Task: estimate the r2SCAN with HSE06 band edges result for Ca vacancy in Na2Ca3B5O8(SO4)2(OH)2Cl [C2/c] (site 4e at 0 0.39 0.25).
Answer: zero phonon line (electron capture at charge -1) 4.88 eV, relaxation energy (electron capture at charge -1) 1.81 eV, mean phonon energy (electron capture at charge -1) 105 meV, lower bound on the Huang Rhys factor (electron capture at charge -1) 17.1, classical barrier to nonradiative capture (electron capture at charge -1) 1.31 eV and emission peak if radiative (electron capture at charge -1) 3.08 eV